Simulation summary

When toluene adsorbed on bare Cu(111) (molecularly adsorbed at 1.14 per nm²) is calculated with rev-vdW-DF2 (remark: the same calculation in r2SCAN+rVV10 missed its lab check), the adsorption energy (negative if bound) is -0.68 eV. We ran transition-state theory on rev-vdW-DF2//r²SCAN+rVV10 (no better than guessing on published processes) on the initial uptake of bis(ethylcyclopentadienyl)ruthenium after the inhibitor butylphosphonic acid (100 Pa; a layer with a one-molecule gap in each cell wherever it stays, which leaves SiOCH with none) on Cu2O(100) model of Cu native oxide (5.6 bridging OH nm⁻²) compared with the methylated amorphous SiO2 model of SiOCH (2.8 Si-CH3 nm⁻², 1.4 OH nm⁻²) (precursor partial pressure 10 Pa) (remark: this method missed its lab check on sticking probabilities; first steps on ideal surfaces, not a film's selectivity; one patch of a glass that a learned potential made; the slab may have a lower form; this approach missed its lab check on selectivity; uptake on SiOCH may be too high; uptake on oxidised Cu is rough) and found that its log10 of the uptake rate on oxidised Cu over that on SiOCH (250 °C) is -14.3 and its log10 of the uptake rate on oxidised Cu over that on SiOCH (350 °C) is -12.5. We ran PBEsol ΔSCF on r²SCAN+rVV10 geometries on a surface Si atom (bonded to Cl and 2 Si, and to O of the adsorbate; 1.9 Å below the adsorbate-free surface's top heavy atom) beside reacted benzaldehyde (inserted into a surface Si-Si bond) on chlorine-passivated Si(100)-2×1 surface with a single Cl on every dimer atom (surface concentration Γ = 0.85 nm⁻²) (remark: its lab check passed, but had no case like this; other products may be lower) and found that its core-level Si 2p3/2 binding energy (from the vacuum level of the adsorbate-free surface, calibrated to one measured line) is 106.36 eV and its core-level Si 2p3/2 binding-energy shift (relative to the substrate's own line) is 1.35 eV. We ran transition-state theory on optB88-vdW//r²SCAN+rVV10 on the reaction O-H* + Ti(NMe2)4 → O-Ti(NMe2)3* + HNMe2 (Ti(NMe2)4 = tetrakis(dimethylamido)titanium) on a-HfO2 slab with 6.7 surface OH per nm² (surface cell area 1.19 nm², p = 10 Pa) (remark: r2SCAN+rVV10 missed its lab check on sticking probabilities; includes a rearrangement of the surface; one patch of a glass that a learned potential made; other bonds change too) and found that its Arrhenius activation energy of the reaction from the adsorbed state (250 °C) is 0.05 eV and its log10 of the rate constant of the reaction from the adsorbed state in s⁻¹ (250 °C) is 12.1. When the ionization of the monoanion [TaF4(OH)2]⁻ to the dianion [TaOF4(OH)]²⁻ and H⁺ in aqueous media is calculated with PBE0-D3(BJ)/SMD//B3LYP-D4 with 12 explicit outer waters (remark: the same calculation in ωB97M-V/SMD missed its lab check; the method's mean absolute error on like measurements is 2.2 log units), the pKa at 25 °C is 5.0. We ran CCSD(T)//ωB97X-D3(BJ) on gaseous Ni(CO)2(OH2) (name: aquadicarbonylnickel) (remark: not checked against measurements; a large triples correction) and found that its vertical ionization energy is 7.74 eV and its adiabatic ionization energy is 7.16 eV. When the gas-phase dissociation FeCp(CO)2 → FeCp(CO) + CO is calculated with B2GP-PLYP-D3(BJ)//ωB97X-D3(BJ) (remark: not checked against measurements; spin-contaminated), the bond dissociation energy at 0 K is 2.27 eV. When a regular Si-Si bond with added H and OH near the interface of nitrided SiO2 on Si(001) (1.2 Å into the Si from interface 1) is calculated with HSE06 (remark: one site in one model; shallow levels aren't counted; a lower structure may be missing), the stable charge across the gap of Si is 0.00 e.